Calculated properties

According to r2SCAN-D4//ωB97X-D3(BJ), the gas-phase abstraction pathway from BBr₃ + H to BBr₂ + HBr has a molar reaction enthalpy Δ_rH at T = 298 K of 38.8 kJ/mol.

At the HSE06 on r2SCAN+rVV10 geometries level, ZrO₂ (polar orthorhombic Pca2₁) doped with Mg on 3.12% of the cation sublattice and charge-balanced by vacancies on 1.56% of O sites ((001) film at +1% biaxial strain, one quasi-random Zr31MgO63 cell, uniform polarization reversal through the tetragonal structure) (remark: not checked against measurements) shows a ΔE_sw (switching barrier) of 32.6 meV per formula unit.

According to DFT-LDA, polar orthorhombic (Pca21) Hf0.5Zr0.5O2 (clamped to the polar phase's (111) plane at 0% biaxial strain, in its own lowest orientation, one quasi-random Hf16Zr16O64 cell) (remark: not checked against measurements) has a shortest pseudocubic lattice parameter of 4.998 angstrom, a length of the middle pseudocubic axis of 5.014 angstrom and a longest pseudocubic lattice constant of 5.197 angstrom.

At the PBEsol ΔSCF on r2SCAN+rVV10 geometries level, a C atom (bonded to O and 2 C; one of 6 alike) of gaseous tris(acetylacetonato)aluminium (Al(acac)3) (isolated molecule) (remark: its lab check passed, but lacked some of these elements) shows a C 1s ionization potential (IP, relative to vacuum, aligned to one experimental line) of 292.08 eV and a ΔBE(C 1s) vs. gas-phase CH₄ (reference C bonded to 4 H) of 1.24 eV.

According to LAK on r2SCAN geometries, a Zn atom (bonded to 4 O; to 5 O without the defect; 2.90 Å from the defect) at interstitial H (charge -1; as a hydroxyl; nearest metals Ga at 2.4 Å, Ga at 2.4 Å, Ga at 2.5 Å, Ga at 2.5 Å and Ga at 2.6 Å) in amorphous Ga-Zn oxide (Ga:Zn = 2:1) (remark: such values missed their lab check; a learned potential made the glass; metals trap two of the electrons, and in HSE06 such forms are almost never as stable as charge +1) has a ⁶⁷Zn C_Q of -16.0 MHz.

According to HISS, O interstitial in amorphous In-Zn-O (In:Zn = 1:2) (at a site where it rests at charge 0 as a peroxide ion, with O bonded to In at 2.18 Å, In at 2.23 Å, In at 2.32 Å, and O bonded to Zn at 2.02 Å, Zn at 2.05 Å, Zn at 2.27 Å) (remark: a learned potential made the glass; not checked against measurements, and a related check on crystals missed; one site in one model; includes a lasting rearrangement of the glass) has a trap depth E_c − E_t (0/2−) of 0.97 eV and a trap level E_t − E_v (0/2−) of 1.86 eV.

At the HSE06 hybrid DFT level, B on Si's site next to Zn on Si's site in diamond cubic Si in Fd-3m (charge 0, spin 1/2, about Cs symmetry, nucleus: Si with 3 Si at 2.32 to 2.36 Å and 1 Zn at 2.42 Å, with the most spin, mean of 2 alike) (remark: the ground state is unsure; probably depends on the cell's size; the isotropic part lacks core polarization) shows a Si-29 contact hyperfine constant of -53.1 MHz and an anisotropic HF interaction constant b for ²⁹Si (defined by A∥ = a + 2b) of -22.8 MHz.

According to ωB97X-D3(BJ), the SiH₂(CH₂CH₃)(N(CH₃)₂) + ZnH(C₂H₅) product channel of the gas-phase SiH₃N(CH₃)₂ + Zn(C₂H₅)₂ reaction has a S(products) − S(reactants) at 298 K and 1 bar of -12.1 J/(mol K) and a ΔZPVE from reactants to products of -0.6 kJ/mol.

According to PBE0-D3(BJ)//ωB97X-D3(BJ), the gas-phase dissociative electron attachment e⁻ + Ru(allyl)I(CO)2 → Ru(allyl)(CO)2 + I⁻ (remark: not checked against measurements) has a minimum energy thermochemically required for the reaction at 0 K of -0.80 eV.

At the HISS level, an additional H2O unit in noncrystalline InGaZnO₄ (present as the molecule or as two hydroxyl species) (at a site beside a void where it rests at charge 0 as two hydroxyls, with O bonded to Ga at 1.96 Å, Zn at 2.12 Å, In at 2.40 Å, and O bonded to Ga at 1.98 Å, Zn at 1.99 Å, Fermi level at the conduction band minimum, against water vapour) (remark: a learned potential made the glass; not checked against measurements, and a related check on crystals missed; without dispersion; one site in one model) shows an E_form, charge state 0 of -0.97 eV.

According to PBE0-D3(BJ), gaseous Li(mmp) (mmp: 1-methoxy-2-methyl-2-propoxo) has a shortest centre–ligand Li–O bond length of 1.695 angstrom, a r_max(Li–O), central atom to ligand of 1.906 angstrom, an IAO atomic charge at the Li center of 0.88 e and a Q_Bader of the central Li of 0.91 e.

At the RPBE//rev-vdW-DF2 level, the reaction RuF₅* + AlH₃* → AlH₃F* + RuF₄* on the Al-terminated RuAl(100) surface shows an energy barrier measured from the isolated adsorbed reactants of 0.78 eV.

At the LC-ωPBE-D3(BJ)/SMD//B3LYP-D4 level, the reaction in water of the H₂F₃⁻ anion with the silicon nitride model compound Si(NHSiH₃)₂F-NHSiH₃ to break the Si–N bond (3 further explicit waters, etchant at 1 mol/L, associative path) (remark: this method missed its lab check) shows a Gibbs free energy of TS3 (Si-N bond cleavage) relative to the separated reactants at 25 °C of 22.4 kJ/mol and a relative free energy of the product complex (PC) at 25 °C, with the sum of the isolated reactants set to zero of -52.9 kJ/mol.

According to B2GP-PLYP-D3(BJ)//ωB97X-D3(BJ), the gas-phase dissociative electron attachment e⁻ + Rh(C5Me5)(cod) → Rh(C5Me5)⁻ + cod (cod: 1,5-cyclooctadiene) (remark: not checked against measurements) has a minimum energy thermochemically required for the reaction at 0 K of 3.88 eV.

At the optB88-vdW//rev-vdW-DF2 level, CCHCHC adsorbed on the Rh(111) surface precovered with 4.0 × 10^14 N atoms/cm² (1.01 nm² cell) (remark: the same calculation in rev-vdW-DF2 missed its lab check on clean surfaces) shows a formation energy w.r.t. CH₄(g) + H₂(g) of 4.69 eV and a ΔE_ads relative to the clean surface (positive = weaker adsorption) of 0.56 eV.

According to a collision-limit estimate on ωB97M(2)//PBE0-D3(BJ) with Lindemann falloff, the gas-phase reaction Ir(MeCp)(cod) → Ir(MeCp) + cod (cod: 1,5-cyclooctadiene) (remark: not checked against measurements; the products need a change of spin) has a log10 of the upper limit to the rate constant in s⁻¹ at 300 °C in 100 Pa of N₂ of -27.2.